InGaZnO₄ (amorphous, bare surface), F atom (bonded to C; F-C 1.33 Å; one of 3 alike) of intact adsorbed hexafluoroacetylacetone (enol), adsorbed at an areal density of 0.86/nm²
functional: r²SCAN on r²SCAN+rVV10 geometries
remark: one small patch, and a learned potential made the glass; at best metastable, as a reacted form is lower; a bond of the surface opens
Bader charge on F in the ground state: -0.66 e
Bader charge of F with the core hole (hole charge included): 0.07 e
adsorbate Bader electron gain in the core-hole state (overstates charge transfer): 0.13
difference between the highest and lowest initial-state F 1s shifts of like atoms: 0.25 eV

gaseous Mo(PF3)5, name: pentakis(trifluorophosphine)molybdenum
functional: ωB97M-V without VV10//ωB97X-D3(BJ)
dipole moment μ: 2.17 D

bimolecular surface reaction of Al(CH₃)₃Cl and RuCl(CO)₃ adsorbates to Ru(CH₃)Cl(CO)₃ and Al(CH₃)₂Cl adsorbates on the (0001) face of ruthenium
functional: harmonic transition-state theory on optB88-vdW//rev-vdW-DF2
remark: the same calculation in rev-vdW-DF2 missed its lab check on barriers; close to its periodic image, so may depend on the cell's size; the barrier may be far too high, as the path may not begin at the reactant's lowest pose; the path may not begin at the reactant's pose; only an estimate, as no saddle converged
log10 of the backward rate constant in site⁻¹ s⁻¹ at 300 °C and unit coverages: 1.6

wurtzite AlN (P63mc), interstitial C, charge +1, spin 1/2, about Cs symmetry, nucleus: C with 1 N at 1.24 Å and 2 Al at 1.95 to 1.96 Å, part of the defect, 1.24 Å from the atom with the most spin
functional: PBEsol on HSE06 geometries
A_iso(¹³C): -12.5 MHz
¹³C anisotropic hyperfine parameter b (A∥ = a + 2b): 32.0 MHz
local spin population from Voronoi analysis: 0.276 electrons

H-terminated Si(100)-(2×1) (one H per dimer atom), one impact of a neutral 25 eV Ar atom, incident along the normal, on a line that passes 1.92 Å from Si 1.2 Å below the top and 0.14 Å from Si 2.5 Å below the top, slab at 0 K, depths below the host's highest atom, negative above it
functional: r²SCAN molecular dynamics
remark: one trajectory, not a mean
PE gain (t = 40.2 fs): 13.77 eV
PE gain (t = 42.1 fs): 13.11 eV
PE gain (t = 166.7 fs): 18.51 eV
PE gain (t = 292.1 fs): 14.06 eV
PE gain (t = 417.5 fs): 12.40 eV
PE gain (t = 542.9 fs): 10.66 eV

gaseous SiF(OSiH3)⁻, doublet, anion of: fluoro(siloxo)silicon
functional: ωB97X-D3(BJ)
q_Hirshfeld(central Si): -0.28 e
net atomic charge of fluorine in the Hirshfeld scheme: -0.29 e
Hirshfeld charge on the siloxo ligand: -0.44 e
Hirshfeld spin population on the central Si atom: 0.84
integrated spin density on the F atom (Hirshfeld partitioning): 0.06
Hirshfeld spin population on the siloxo ligand: 0.10

NH₂⁻ formation from gaseous BH₂(NH₂) by electron-induced ion-pair dissociation, leaving BH₂⁺
functional: r²SCAN-D4//ωB97X-D3(BJ)
remark: not checked against measurements
minimum energy thermochemically required for the reaction at 0 K: 13.79 eV

gas-phase dissociative electron attachment e⁻ + ZrCpMe → ZrMe + Cp⁻
functional: ωB97M-V//ωB97X-D3(BJ)
remark: not checked against measurements; a ground state's spin is unsure
minimum energy thermochemically required for the reaction at 0 K: 2.71 eV